{"compound": "ZnGe2I6", "space_group": "Fdd2, no. 43", "method": "r2SCAN+rVV10", "K_0 [GPa]": 18}
{"compound": "YZr4N6", "space_group": "Cmcm, no. 63", "method": "DFT-r2SCAN", "K_0 [GPa]": 217}
{"compound": "CuTiRuO6", "space_group": "Cmmm, no. 65", "method": "DFT-r2SCAN", "K_0 [GPa]": 214}
{"compound": "Rh2Ge3Te3", "space_group": "R-3, no. 148", "method": "DFT-r2SCAN", "K_0 [GPa]": 96}